Co2RuTa [P4/mmm, no. 123], ε = +2.4% along [100], all other strain components zero by r²SCAN → calculated band gap 0.00 eV